Computed values

InGaZnO$_{4}$ (amorphous, low density, 5.53 g/cm³), O atom (bonded to 2 In and 1 Zn at 1.96 to 2.07 Å), sample 7, generated by quenching, no defect introduced / HSE06 on r²SCAN geometries (remark: such values missed their lab check; a learned potential made the glass) / ¹⁷O quadrupolar coupling constant C_Q -3.72 MHz